First-principles data

With PBEsol on HSE06 bands+SOC, we obtain for n-type carriers in 2H-tungsten telluride (remark: Along at least one direction, the mobility isn't converged) an a-axis drift mobility (300 K) of 170 cm² V⁻¹ s⁻¹ and a drift mobility along the c axis at 300 K of 120 cm² V⁻¹ s⁻¹.
With PBEsol on HSE06 bands+SOC, we obtain for holes in zinc-blende CdS (F-43m) (remark: The power factor isn't converged with the carriers' mesh of wavevectors) a μ_drift (300 K) of 33 cm² V⁻¹ s⁻¹, a weighted mobility μ_w at 300 K of 68 cm² V⁻¹ s⁻¹, a diffusivity D (T = 300 K) of 0.85 cm²/s, a τ_m(300 K) of 19 fs, a percentage of resistivity due to acoustic-phonon scattering, rounded to the nearest 5 percent of 10 and a conductivity mass (300 K) of 1.0 m₀.
With PBEsol on HSE06 bands+SOC, we obtain for holes in MgZn3Se4 (P-43m) a μ_drift (300 K) of 49 cm² V⁻¹ s⁻¹, a weighted mobility μ_w at 300 K of 66 cm² V⁻¹ s⁻¹, a diffusivity D (T = 300 K) of 1.3 cm²/s, a τ_m(300 K) of 22 fs, a percentage of resistivity due to acoustic-phonon scattering, rounded to the nearest 5 percent of 10 and a conductivity mass (300 K) of 0.80 m₀.
Calculations on p-type carriers in c-boron phosphide with PBEsol on HSE06 bands+SOC yield a μ_drift (300 K) of 1100 cm² V⁻¹ s⁻¹, a weighted mobility μ_w at 300 K of 940 cm² V⁻¹ s⁻¹, a diffusivity D (T = 300 K) of 28 cm²/s, a τ_m(300 K) of 270 fs, a percentage of resistivity due to acoustic-phonon scattering, rounded to the nearest 5 percent of 55 and a conductivity mass (300 K) of 0.44 m₀.
Calculations on n-type carriers in zinc-blende gallium(III) nitride (#216) with PBEsol on HSE06 bands yield a μ_drift (300 K) of 2200 cm² V⁻¹ s⁻¹, a weighted mobility μ_w at 300 K of 190 cm² V⁻¹ s⁻¹, a diffusivity D (T = 300 K) of 57 cm²/s, a τ_m(300 K) of 250 fs, a percentage of resistivity due to acoustic-phonon scattering, rounded to the nearest 5 percent of 10 and a conductivity mass (300 K) of 0.20 m₀.
With PBEsol on HSE06 bands, we obtain for holes in Sn3GeO8 (Immm) an a-axis drift mobility (300 K) of 20 cm² V⁻¹ s⁻¹, a μ_drift (∥ b, 300 K) of 23 cm² V⁻¹ s⁻¹ and a drift mobility along the c axis at 300 K of 20 cm² V⁻¹ s⁻¹.
With PBEsol on HSE06 bands+SOC, we obtain for p-type carriers in 1T-tin(IV) sulfide an a-axis drift mobility (300 K) of 2.5 cm² V⁻¹ s⁻¹ and a drift mobility along the c axis at 300 K of 14 cm² V⁻¹ s⁻¹.
Calculations on n-type carriers in luzonite Ga₃AlAs₄ (#215) with PBEsol on HSE06 bands yield a μ_drift (300 K) of 5800 cm² V⁻¹ s⁻¹, a weighted mobility μ_w at 300 K of 160 cm² V⁻¹ s⁻¹, a diffusivity D (T = 300 K) of 150 cm²/s, a τ_m(300 K) of 320 fs, a percentage of resistivity due to acoustic-phonon scattering, rounded to the nearest 5 percent of 10 and a conductivity mass (300 K) of 0.097 m₀.